Q: What does DFT (r2SCAN) give for orthorhombic TiCo2Pt (#65) (remark: doubtful)?
A: The lattice parameter a is 5.218 Å, the lattice constant b is 5.221 Å, the c lattice constant is 3.790 Å, the D_calc is 11.61 g/cm3, the average nearest-neighbor distance is 2.609 Å and the mean nearest-neighbour (NN) distance of platinum for a coordination number of 12 is 2.633 Å.

Task: estimate the DFT (PBEsol) result for rhombohedral bismuth indate (#161) (remark: without LO-TO splitting).
Answer: highest Γ-point phonon frequency 587 cm^-1

Q: What does MACE-MPA-0 (machine-learned potential) give for YIrNiP2 (I-4m2)?
A: The heat of formation is -0.89 eV/atom.

Q: What does r²SCAN+D3(BJ) give for trigonal ordered Ti0.25Zr0.75S0.25Se1.75 (#156)?
A: The D_calc is 5.166 g/cm3, the average nearest-neighbor distance is 2.635 Å, the lattice parameter a is 3.717 Å, the c lattice constant is 24.35 Å and the average Zr-site bond length (6 nearest neighbors) is 2.658 Å.

Task: estimate the PET-OMAD-S (machine-learned potential) result for tetragonal MgAg2GeS4 (#121).
Answer: heat of formation -0.54 eV/atom

Task: estimate the HSE12 result for Ag2ZnSiO4 (Pc) (+1% uniaxial strain along [001]).
Answer: theoretical minimum direct band gap 2.823 eV, ΔE vs. the undeformed cell 0.293 meV atom⁻¹ and uniaxial stress (tension positive) 0.750 GPa

Task: estimate the PET-MAD-S 1.6 (machine-learned potential) result for B2 cobalt aluminide (#221) (+1.2% shear deformation between [110] and [001]).
Answer: minimum optical phonon frequency ω_min at the Γ point (imaginary modes negative) 346.2 cm^-1

Q: What does hybrid DFT (HSE06) give for monoclinic Nb4VCrC2N4 (#8) ((100) in-plane biaxial strain of +3%)?
A: The cell volume per atom is 10.5 Å3/atom.